Simulation summary

scalar-relativistic Hartree-Fock run on tellurium–tantalum neutral-atom pair in isolation, lowest electronic state found, classical scattering, repulsive part of the potential, vs. center-of-mass energy (remark: not checked against measurements) finished: momentum-transfer cross section (at 100 eV) = 5.89 Å², momentum-transfer cross section (at 300 eV) = 3.73 Å², momentum-transfer cross section (at 1000 eV) = 2.10 Å², momentum-transfer cross section (at 3000 eV) = 1.18 Å²
CCSD(T)//ωB97X-D3(BJ) run on the gas-phase ligand exchange B(CH3)3 + SiH2Cl2 → BCl(CH3)2 + SiH2ClCH3 (remark: not checked against measurements) finished: activation enthalpy at 298 K (from separated reactants, singlet path) = 171.0 kJ/mol